DFT results

fcc W by PBE (remark: doubtful: the cell is unstable against strain in DFT) -> elastic constant C11 68.40 GPa, elastic constant C12 395.4 GPa, elastic constant C44 -138.0 GPa
Cs2CuCl4 (I4/mmm) by SevenNet-l3i5 (machine-learned potential) -> elastic constant C11 21.39 GPa, elastic constant C12 13.93 GPa, elastic constant C13 9.66 GPa, elastic constant C33 30.73 GPa, elastic constant C44 0.22 GPa